DFT (r2SCAN) run on NiAl intermetallic (No. 221), N_Ni–O_Ni defect pair, with both N and O off-center,, CsCl type structure, 108-site supercell, 4.30 Å apart, on lattice sites 4.96 Å apart, sharing no host neighbours, N beside 4 Al and 1 Ni, O beside 3 Al and 1 Ni finished: shortest O-Al distance = 1.88 Å, displacement of O off the lattice site = 1.18 Å